Computed values

- La2MnAlO6 (space group P4/mmm): WC (remark: doubtful: it includes the strain energy of another functional's geometry) formation enthalpy -3.00 eV/atom
- LaBiAl2O6 (space group Imm2, #44): PBEsol formation enthalpy -2.83 eV/atom
- Cd2PbS3 (space group P-3m1, #164): MACE-MPA-0 (machine-learned potential) formation enthalpy -0.51 eV/atom
- ordered In0.25Ga0.5Al0.25P (space group P-42m, #111): r2SCAN formation enthalpy -0.52 eV/atom
- CaMnF6 (space group Fm-3m): OFR2 formation enthalpy -2.99 eV/atom
- NaRhSe2 (space group R-3m, #166): LDA (remark: doubtful: it includes the strain energy of another functional's geometry) formation enthalpy -0.69 eV/atom
- MgSn2As2 (space group R-3m, #166): HSE06 formation enthalpy -0.25 eV/atom
- BaWN3 (space group C2/m, #12): r2SCAN formation enthalpy -0.81 eV/atom
- La6HfNbBi10 (space group P-31m, #162): PBEsol formation enthalpy -0.80 eV/atom
- MnFe3Pt3Ni (space group Pmm2, #25): SevenNet-0 (machine-learned potential) formation enthalpy -0.16 eV/atom
- ordered Ba0.5Sr1.5CeO3 (space group C2, #5): r2SCAN (remark: doubtful: it includes the strain energy of another functional's geometry) formation enthalpy -2.95 eV/atom
- Lu2Ni2O7 (space group Fd-3m, #227): HSE06 formation enthalpy -2.08 eV/atom